DFT results

TiRuO3 (R3c)
functional: PBE
hole effective mass mh* harmonically averaged over directions: 0.529 m₀

PtSnS4, two-dimensional crystal
functional: PBEsol
ionisation energy: 6.06 eV

Ti2Zr2Si3Ge (Pm, monoclinic)
functional: PBE
minimum first-shell coordination distance d_min of Si: 2.430 Å
maximum first-shell bond length around silicon: 2.953 Å

WHfSe2Te2 (P-6m2)
functional: vdW-DF-C09
density of states within about 0.2 eV of the Fermi energy: 0.666 states/eV per atom

SnGeSe2, sheet, +3.6% biaxial strain in its plane
functional: rev-vdW-DF2
remark: doubtful
me*: 0.28 m₀

Hg2CdMg2Te5 (I-4m2, tetragonal), biaxial ε∥ = -1.5%, (110) plane
functional: LDA
me*: 0.06 m₀

Pt2PdSi3 (P4mm, tetragonal), in the PdNi2Si3 lattice
functional: LDA
mean nearest-neighbour (NN) spacing: 2.333 Å
average Pt-site bond length (10 nearest neighbors): 2.544 Å

SnTiBa2O6 (P4mm, tetragonal), uniaxially strained by -1.5% along [110]
functional: PBEsol
elastic strain energy: 2.414 meV per atom
longitudinal stress in uniaxial tension (+) or compression (−): -3.725 GPa

Mo3WS8 (Imm2, orthorhombic), biaxial ε∥ = -0.5%, (010) plane
functional: PBE+D3(BJ)
volume: 17.2 Å3/atom

MoNb2O6 (P4_2/mnm, tetragonal)
functional: r2SCAN
density of states within about 0.4 eV of the Fermi energy: 0.379 states/eV per atom

NbBiK2O6 (Fm-3m, cubic), P = 2 GPa
functional: PET-OMat-S (machine-learned potential)
volume: 14.1 Å3/atom

MnCuTe2 (P-3m1)
functional: PBE
unit-cell parameter a: 4.150 Å
lattice parameter c: 5.927 Å
ρ_calc: 7.019 g/cm³
mean nearest-neighbour (NN) spacing: 2.810 Å
minimum first-shell coordination distance d_min of Cu: 2.804 Å
maximum first-shell bond length around copper: 2.964 Å

NaLiB2F8 (Amm2), -1% biaxial strain in the (010) plane
functional: PBEsol
maximum first-shell bond length around boron: 1.417 Å

Zr2PbBaO6 (Pmm2, orthorhombic), biaxial ε∥ = -1%, (001) plane
functional: MACE-MPA-0 (machine-learned potential)
elastic strain energy: 2.332 meV per atom
mean in-plane stress (negative in compression): -2.397 GPa

SnZrS2Te2, sheet
functional: WC
density of states within about 0.2 eV of the Fermi energy: 0.268 states/eV per atom

B2NP (P-4m2, tetragonal), ordered, space group Pm, 67% unlike pairs
functional: GFN1-xTB (tight binding)
volume: 8.9 Å3/atom